Computed values

AlScGe (100) surface [Cmcm], film thickness 7.9 Å by mBEEF (remark: doubtful: it includes the strain energy of another functional's geometry) => surface formation energy 1.26 J/m²